At the r2SCAN level, orthorhombic CuO2Sr shows a spectral width of the transparent region above the lowest plasmon frequency of 0.54 eV, a width of the photon-energy interval showing hyperbolic behaviour of 2.10 eV, a CIE 1976 a,b chroma of 23, a lightness in CIE L*a*b* colour space of 63, a CIELAB a* of 4 and a CIELAB b* of 23.

At the r2SCAN level, PtCu2Be3 [R-3m] shows a formation energy per atom of -0.24 eV atom⁻¹.